DFT results

Calculations on beta-copper monobromide with r2SCAN (remark: doubtful: it includes the strain energy of another functional's geometry) yield an energy relative to the P63/mmc structure of -55.35 meV/atom. With vdW-DF-C09, we obtain for monoclinic Ca2BiTaO6 (P21/c) a computed smallest direct gap of 0.265 eV.